Calculated properties

Compound & Case & Theory & Remark & E$_b$ (wall step through the defect, easier direction) [eV] & Activation energy for the domain wall to step through the defect (harder direction) [eV] & ΔE$_{barrier}$ for the DW to pass the defect, overall, easier direction [eV] & Overall energy barrier for the domain wall to pass the defect, harder direction [eV] \\
\hline
Ce_Zn at the 180° domain wall parallel to (21$\bar{3}$0) in hexagonal wurtzite ZnO & IDB* wall with one kink per 2.5 unit cells, moving by kink propagation, q = +2, wall area per defect 89 Å² & r2SCAN+rVV10 & not checked against measurements; one structure has almost no gap; uncorrected for its images' field, which can attract the wall & 0.064 & 0.065 & 0.745 & 0.758 \\